Calculations on the gas-phase reaction GeEt4 + H2O → GeEt3(OH) + C2H6 with CCSD(T)//PBE0-D3(BJ) (remark: not checked against measurements; the barrier from the reactants' complex may be much higher) yield an activation enthalpy at 298 K (one step, from separated reactants) of 218.7 kJ/mol.
Calculations on the reaction MoO2Cl2 → MoO2Cl* + Cl* at a full inhibitor layer of trichloro(propyl)silane (bound by Si(nPr)Cl3 → SiC3H7Cl2* + Cl*; 1.7 per nm²), less one molecule per cell, on pristine TiN(100) (at a gas pressure of 10 Pa, in a 1.78 nm² simulation cell) with transition-state theory on optB88-vdW//r²SCAN+rVV10 (remark: not checked against measurements; its electronic state is in doubt; with estimated vibrations) yield a Arrhenius activation energy of the reaction from the adsorbed state (400 °C) of 1.11 eV, a log10 of the rate constant of the reaction from the adsorbed state in s⁻¹ (400 °C) of 4.9, a log10 of the reverse rate constant in s⁻¹ (400 °C) of 11.0 and a log10 of the forward rate per site in s⁻¹, ignoring the reverse reaction (400 °C) of 4.1.
Calculations on F_i in RuSi (ruthenium monosilicide) [Pm-3m] (p(HF) = p(H2) = 1 bar, assuming no compound formation) with PBEsol on rescaled r²SCAN geometries (remark: not checked against measurements) yield a log10 of the solubility in F atoms per host atom (100 °C) of -77.2, a log10 of the solubility in F atoms per host atom (400 °C) of -44.7 and a log10 of the solubility in F atoms per host atom (800 °C) of -29.6.
With HSE, we obtain for V_O near the interface of orthorhombic Hf0.5Zr0.5O2 with its (100) face on amorphous SiO2 (1.8 Å into the orthorhombic Hf0.5Zr0.5O2 from interface 2, at a site bonded to 1 Hf + 2 Zr, Fermi level at the VBM of orthorhombic Hf0.5Zr0.5O2, against O2 molecules) (remark: one site in one model; not checked against measurements) a formation energy (charge +1) of 2.38 eV, a formation energy (charge 0) of 6.41 eV, a formation energy (charge -1) of 11.42 eV and a formation energy (charge -2) of 16.33 eV.
With r²SCAN, we obtain for the 18 Ga atoms in amorphous indium gallium zinc oxide with an atomic ratio of In:Ga:Zn = 2:1:1 (sample 3, generated by quenching, no defect introduced) (remark: such values missed their lab check; a learned potential made the glass) a mean size of the quadrupole coupling C_Q of ⁷¹Ga (over all) of 15.3 MHz, a mean size of the quadrupole coupling C_Q of ⁷¹Ga (over the 12 bonded to 4 O) of 16.0 MHz and a mean size of the quadrupole coupling C_Q of ⁷¹Ga (over the 5 bonded to 5 O) of 14.7 MHz.
Calculations on Mg-Ti co-doped wurtzite AlN with 25% Mg and 25% Ti on the cation sites (fully relaxed Al24Mg12Ti12N48 supercell, one special quasi-random structure) with r²SCAN (remark: the same calculation in r2SCAN+rVV10 missed its lab check) yield an optical permittivity perpendicular to c of 5.22 and an optical permittivity along c of 5.51.
With r²SCAN+rVV10//rev-vdW-DF2, we obtain for MoO(OH)Cl2* → MoOCl2* + OH* on Mo(110) (remark: this method puts whole depositions too far uphill) a reaction energy (each species adsorbed separately) of -0.21 eV.
With RPBE ΔSCF on r²SCAN+rVV10 geometries, we obtain for a C atom (bonded to H, N and 2 C; one of 6 alike) of gaseous tris(N,N'-diisopropylformamidinato)yttrium (Y(iPr-fmd)3) (isolated molecule) (remark: its lab check passed, but lacked some of these elements) a core-level C 1s binding energy (from the vacuum level, calibrated to one measured line) of 290.82 eV and a core-level C 1s binding-energy shift (relative to C bonded to 4 H in gaseous CH4) of -0.02 eV.
Calculations on the reaction H* + H* → H2(g) (recombinative desorption) at neighbouring atoms of two dimers in one row (Si-H and Si-H) on otherwise clean Si(001)-(2×1) with the first atom dimerised to one Sn atom (surface supercell of 2.36 nm²) with transition-state theory on rev-vdW-DF2//r²SCAN+rVV10 (remark: r2SCAN+rVV10 missed its lab check on barriers) yield a log10 of the rate constant of crossing the barrier in s⁻¹ (400 °C) of -0.1, a log10 of the rate constant of crossing the barrier in s⁻¹ (600 °C) of 3.0, a log10 of the rate constant of crossing the barrier in s⁻¹ (800 °C) of 4.9 and a log10 of the rate constant of crossing the barrier in s⁻¹ (1000 °C) of 6.2.
Calculations on Zn_La in A-type lanthanum oxide with DD-RSH-CAM yield a distance from the Zn atom to its nearest neighbour, O (charge +1) of 1.96 Å, a displacement of the Zn atom from the lattice site (charge +1) of 0.53 Å, a distance from the Zn atom to its nearest neighbour, O (charge -1) of 1.99 Å, a displacement of the Zn atom from the lattice site (charge -1) of 0.72 Å, a distance from the Zn atom to its nearest neighbour, O (charge -3) of 2.62 Å and a displacement of the Zn atom from the lattice site (charge -3) of 0.35 Å.
Calculations on CH3CH* → CH3* + CH* on Co(0001) with harmonic transition-state theory on rev-vdW-DF2 (remark: this method missed its lab check on barriers) yield a log10 of the forward rate constant in s⁻¹ (200 °C) of 2.7, a log10 of the forward rate constant in s⁻¹ (300 °C) of 4.5, a log10 of the forward rate constant in s⁻¹ (400 °C) of 5.8 and a log10 of the backward rate constant in s⁻¹ (300 °C, per site at unit coverages) of 2.8.
Calculations on an O atom (bonded to 3 In and 1 Zn; 3.66 Å from the defect) at an O vacancy holding two H (charge +2; as one H on metal and a hydroxyl; the missing O was bonded to 2 In and 1 Zn; nearest metals Zn at 1.9 Å, In at 2.0 Å, In at 2.3 Å, In at 3.2 Å and In at 3.4 Å) in amorphous oxide of In and Zn in the atomic ratio 1:1 with r²SCAN (remark: not checked against measurements; a learned potential made the glass; without the cell's charged background, about 0.2 eV higher per unit of positive charge; with the core hole its sign may differ) yield an initial-state O 1s binding-energy shift (relative to its element's mean in the defect-free film) of 0.42 eV and an initial-state O 1s binding-energy shift (relative to the same atom without the defect) of 0.21 eV.
With r²SCAN on r²SCAN+rVV10 geometries, we obtain for a surface Zn atom (bonded to 4 O; 1.0 Å below the adsorbate-free surface's top heavy atom; one of 2 alike) beside intact adsorbed SiF4 on amorphous InGaZnO4 bearing 6.9 OH groups per square nanometer (surface coverage 0.86 nm⁻²) (remark: one small patch, and a learned potential made the glass; the surface is metastable, as it has a lower form; a bond of the surface opens) a Bader charge of Zn (ground state) of 1.34 e, a Bader charge of Zn (with the core hole, counting its charge) of 1.94 e and a range of the initial-state Zn 2p3/2 shifts over the like atoms (highest less lowest) of 0.32 eV.
With RPBE//rev-vdW-DF2, we obtain for the reaction SiCl3CH3* → CH3* + SiCl3* on Si-terminated ZrSi2(021) (axes c < a < b) an energy of the transition state relative to the gas-phase reactant of 2.42 eV.
Calculations on the gas-phase dissociative ionization e⁻ + TeMe(SMe) → TeMe + SMe⁺ + 2 e⁻ with PBE0-D3(BJ)//ωB97X-D3(BJ) (remark: not checked against measurements) yield a thermochemical threshold energy at 0 K of 11.27 eV.
With LDA, we obtain for HfO2 (polar orthorhombic Pca2₁) doped with Ca on 3.12% of the cation sublattice and charge-balanced by vacancies on 1.56% of O sites (coherently strained (001) film, -1% biaxial, disorder represented by one Hf31CaO63 quasirandom cell, single ferroelectric domain, 1-axis long, 3-axis parallel to the fluorite-referenced polarization) (remark: not checked against measurements) an elastic constant C44 of 93 GPa, an elastic constant C55 of 97 GPa and an elastic constant C66 of 137 GPa.
With HSE06 ΔSCF on r²SCAN+rVV10 geometries, we obtain for a C atom (in a molecule with no bond to the surface; bonded to 3 H and C) of intact adsorbed Si(nPr)Cl3 on amorphous SiO2 with 4.1 OH per nm² (coverage 0.69 per nm²) (remark: not checked against measurements; one small patch, and a learned potential made the glass; the surface is metastable, as it has a lower form) a core-level C 1s binding-energy shift (relative to C bonded to 3 H and C in gaseous Si(nPr)Cl3) of -1.30 eV.
Calculations on the surface reaction CH3NC(CH3)NCH2_ads → CH3CNCH3_ads + CH2N_ads at the Al/Sc-terminated (111) surface of Al3Sc with r²SCAN+rVV10//rev-vdW-DF2 (remark: the same calculation in rev-vdW-DF2 missed its lab check) yield an activation barrier from the adsorbed reactant of 0.91 eV and an energy of the transition state relative to the gas-phase reactant of -2.42 eV.
Calculations on HfCl4 adsorbed on a full inhibitor layer of aniline (bound by aniline + OH* → C6H6N* + H2O; 3.8 per nm²), less one molecule per cell, on model ruthenium native oxide, disordered RuO2 on Ru(0001), OH density 3.8 per nm² (supercell area of 1.57 nm²) with r²SCAN+rVV10 (remark: not checked against measurements; its electronic state is in doubt; one patch of a glass that a learned potential made) yield a molecular adsorption energy (negative if bound) of -1.59 eV.
With PBE0-D3(BJ) on a saddle from the learned potential OrbMol-v2, we obtain for the addition channel of the gas-phase MoO2I2 + CH3OH reaction leading to Mo(OHCH2O)(OH)I2 (remark: not checked against measurements; DFT didn't confirm this saddle) a transition-state electronic energy relative to the separated reactants (singlet path) of 232.0 kJ/mol.
Calculations on an unsupported 8-cation-layer (111) slab cleaved from ferroelectric o-Hf0.5Zr0.5O2 (Pca21) (polarization along c, alternating Hf and Zr planes, 1 F⁻ adsorbed on the positive surface and as many O replaced by F on the negative surface per 45 Å² cell) with one-shot HSE06 on r²SCAN+rVV10 orbitals and geometries (remark: this method missed its lab check; the k-mesh can miss a band edge) yield an ionisation energy (from the bulk band edge, polarization's positive face) of 8.52 eV and an ionisation energy (from the bulk band edge, polarization's negative face) of 7.81 eV.
With ωB97M-V//ωB97X-D3(BJ), we obtain for gaseous SiH3(iPr-amd) (name: (N,N'-diisopropylacetamidinato)silane) (remark: not checked against measurements; the ion is at best metastable; a dipole-bound anion wouldn't show in this basis) an adiabatic electron affinity of -0.74 eV.
With r²SCAN, we obtain for a Si dangling bond (backed by three Si, a centre of the Pb family) near the interface of Si2N2O on a Si(001) substrate (0.8 Å into the Si from interface 1, total charge 0, reaction: Si• + HF → Si-F + H) (remark: one path at one site in one model; the released atom ends up bonded, not free; an end point may not be fully relaxed; the path dips below its start; only H's modes are counted; not checked against measurements) a zero-point correction to the forward barrier (with hydrogen) of -0.164 eV, a zero-point correction to the forward barrier (with deuterium) of -0.116 eV, a zero-point correction to the reverse barrier (with hydrogen) of -0.099 eV, a zero-point correction to the reverse barrier (with deuterium) of -0.070 eV, a zero-point correction to the reaction energy (with hydrogen) of -0.065 eV and a zero-point correction to the reaction energy (with deuterium) of -0.046 eV.
Calculations on the formation of Rh(acac)* and acac* from Rh(acac)2* on Rh(211) (acac: acetylacetonate) with rev-vdW-DF2 yield a Rh-O distance in the transition state (breaking bond) of 3.05 Å, a magnitude of the transition state's imaginary frequency (rigid slab) of 64 cm-1, a net Bader charge on the adsorbate in the transition state of -0.83 e and a zero-point correction to the forward barrier of -0.02 eV.